Calculated properties

ωB97M-V/SMD//B3LYP-D4 with no outer waters run on aqueous [Pd(OH)2(H2O)2], square planar, singlet finished: Pd partial atomic charge (IAO) = 0.95 e, mean IAO charge of the aqua ligands = 0.15 e, mean partial charge per coordinated hydroxide in the intrinsic atomic orbital basis = -0.62 e, intrinsic atomic orbital (IAO) charge of the most positive hydrogen = 0.441 e
DFT (PBEsol) run on Au3 In3 Sr1 in Pmmn, r2SCAN-relaxed structure, a < b < c finished: Sharvin conductance per unit area through the (001) plane = 0.359 ×10¹⁵ S/m², Sharvin conductance per unit area through the (100) plane = 0.489 ×10¹⁵ S/m², Sharvin conductance per unit area through the (010) plane = 0.414 ×10¹⁵ S/m², Sharvin conductance per unit area through the (110) plane = 0.471 ×10¹⁵ S/m², Sharvin conductance per unit area through the (101) plane = 0.468 ×10¹⁵ S/m², Sharvin conductance per unit area through the (011) plane = 0.394 ×10¹⁵ S/m²
ωB97M-V//PBE0-D3(BJ) run on the gas-phase reaction Cu(dmap)2 + NH3 → Cu(NH2)(dmap) + Hdmap, dmap: 1-dimethylamino-2-propoxo (remark: not checked against measurements; the saddle lies below the separated products; the barrier from the reactants' complex may be much higher) finished: apparent enthalpy barrier of the single step at 298 K, relative to infinitely separated reactants = 40.9 kJ/mol, single-step activation free energy from separated reactants at 298 K and 1 bar = 90 kJ/mol, single-step activation free energy from separated reactants at 500 K and 1 bar = 123 kJ/mol, single-step activation free energy from separated reactants at 700 K and 1 bar = 156 kJ/mol
r²SCAN-D4//ωB97X-D3(BJ) run on the gas-phase ion-pair formation e⁻ + BFI2 → BFI⁺ + I⁻ + e⁻ (remark: not checked against measurements) finished: thermochemical reaction threshold ΔE(0 K) = 7.85 eV
HISS run on interstitial O near the interface of SiO2 on Si(001) under 1.5% biaxial compression, 6.0 Å inside a-SiO₂ from interface 1, Si coordination number 2 (q = 0) and 2 (q = -2) (remark: one site in one model; shallow levels aren't counted; probably a metastable form; the defect moves or rebonds away from this site; its depth differs with its charge) finished: stable defect charge state q from VBM to CBM of Si = -2 e
B2GP-PLYP-D3(BJ)//ωB97X-D3(BJ) run on the gas-phase dissociative ionization e⁻ + SnF → Sn⁺ + F + 2 e⁻ (remark: not checked against measurements) finished: thermochemical reaction threshold ΔE(0 K) = 11.96 eV
RPBE//r²SCAN+rVV10 run on otherwise bare GaAs(110), reaction C2H5* → H* + C2H4(g) (β-hydride elimination; the group's β H atom goes to a surface As atom that is bonded to its site) at two bonded surface atoms (Ga-C2H5 and bare As), 1.35 nm² slab cell (remark: not checked against measurements) finished: activation energy barrier (Ea) = 1.63 eV, reverse activation barrier measured from the adsorbed final state = 0.52 eV, effective energy barrier including the desorption step (largest climb from any state to any later state) = 1.63 eV
HSE06 hybrid DFT run on Cl_O in low-density a-InGaZnO₄ (5.24 g/cm³), site-averaged, EF at the CBM, relative to ½Cl₂ and ½O₂ (remark: a learned potential made the glass; not checked against measurements) finished: E^f (q = +1) = 1.58 eV
r²SCAN+rVV10 run on 4-atom Ag cluster on clean beta-phase Si₃N₄(0001), most favorable stacked or standing-up configuration (remark: the surface is metastable, as it has a lower form) finished: shortest Ag-Ag bond length in the cluster = 2.72 Å, d_min to surface N = 2.15 Å, net atomic charge summed over the cluster, Bader method = 0.52 e, total Hirshfeld spin moment of the cluster = 0.6 μ_B, cluster/support interaction energy with the isolated cluster kept at its adsorbed geometry (positive for attraction) = 6.47 eV
rev-vdW-DF2 run on elementary step SiH₃CH₃* → SiH₂CH₃* + H* on the Ru/Si-terminated (110) surface of RuSi in the CsCl structure type (remark: it probably has a faster way to split) finished: dTS(Si-H), breaking bond = 3.26 Å, imaginary frequency of the transition state (magnitude, rigid slab) = 485 1/cm, net Bader charge of the adsorbate at the transition state = 0.03 e, zero-point energy contribution to the forward activation barrier = -0.07 eV
HSE06 hybrid DFT run on h-BN (monolayer, free-standing), defect: SH_N (remark: a lower bound, as the guest's own compounds aren't counted; not checked against measurements) finished: formation energy when neutral (B-rich, with S from α-S and H from H2 gas) = 0.62 eV, formation energy when neutral (N-rich, with S from α-S and H from H2 gas) = 3.28 eV
HSE06 (partly with r²SCAN force constants) + T-matrix and Boltzmann transport run on cubic diamond (carbon), substitutional platinum (Pt_C), charge state +2, free-carrier scattering neglected, defect concentration 1 × 10²⁰ cm⁻³, T = 300 K, RTA (remark: the same calculation in r2SCAN missed its lab check on dopants that give free carriers; from a small supercell, whose images affect the defect strongly) finished: frequency at which the cumulative κL reaches 50% of its total = 13 THz, mean free path below which phonons carry 50% of the heat = 170 nm
r²SCAN on r²SCAN+rVV10 geometries run on bare RuAl(110), C atom (in C6H15O3Si; bonded to 2 H, O and C; one of 3 alike) of reacted Si(OEt)4 (split into C6H15O3Si (on Al and Ru) and C2H5O (on Al and Ru)), coverage 1.00 per nm² (remark: other products may be lower) finished: ground-state Bader charge of C = 0.52 e, Bader charge on core-ionised C, counting the hole's positive charge = -0.61 e, Bader electron gain ΔN of the adsorbate in response to core ionization (overestimates the transferred charge) = 0.58, max–min spread in initial-state C 1s chemical shifts among like atoms = 0.20 eV
scalar-relativistic r²SCAN run on an isolated pair of neutral Zr and Rh atoms, lowest electronic state found finished: ΔE from the lowest to the next-lowest electronic configuration found at R = 0.7 Å = 0.54 eV, ΔE from the lowest to the next-lowest electronic configuration found at R = 0.8 Å = 0.36 eV, ΔE from the lowest to the next-lowest electronic configuration found at R = 0.9 Å = 0.37 eV, ΔE from the lowest to the next-lowest electronic configuration found at R = 1 Å = 0.32 eV, ΔE from the lowest to the next-lowest electronic configuration found at R = 1.1 Å = 0.24 eV, ΔE from the lowest to the next-lowest electronic configuration found at R = 1.2 Å = 0.12 eV
r2SCAN meta-GGA run on zinc-blende InP in F-43m, Ga on P's site, charge -2 (remark: such values missed their lab check, which had only other elements; one k-point can split like atoms by about 0.3 eV) finished: initial-state contribution to the In 3d XPS binding-energy shift from the pristine crystal, averaged over 4 atoms 2.5 Å from the defect centre = -1.20 eV, initial-state contribution to the P 2p XPS binding-energy shift from the pristine crystal, averaged over 11 atoms 4.2 Å from the defect centre = -0.56 eV
scalar-relativistic r²SCAN run on an isolated pair of neutral V and Cs atoms, lowest electronic state found finished: ΔE from the lowest to the next-lowest electronic configuration found at R = 0.45 Å = 0.86 eV, ΔE from the lowest to the next-lowest electronic configuration found at R = 0.5 Å = 0.83 eV, ΔE from the lowest to the next-lowest electronic configuration found at R = 1 Å = 0.07 eV, ΔE from the lowest to the next-lowest electronic configuration found at R = 1.1 Å = 0.02 eV, ΔE from the lowest to the next-lowest electronic configuration found at R = 1.2 Å = 0.30 eV, ΔE from the lowest to the next-lowest electronic configuration found at R = 1.3 Å = 0.32 eV